First-principles data

interstitial H in amorphous InGaZnO4 of low density (4.75 g/cm³), 168-atom sample no. 2 by HSE06 (relaxed in HSE06) + transition-state theory with r2SCAN prefactors (remark: a learned potential made the glass; the activation energy is too high, to judge by measurements) -> log10 of the defect's diffusivity in cm²/s (charge +1, at 100 °C) -23.7, log10 of the defect's diffusivity in cm²/s (charge +1, at 200 °C) -19.0, log10 of the defect's diffusivity in cm²/s (charge +1, at 300 °C) -15.9, log10 of the defect's diffusivity in cm²/s (charge +1, at 400 °C) -13.7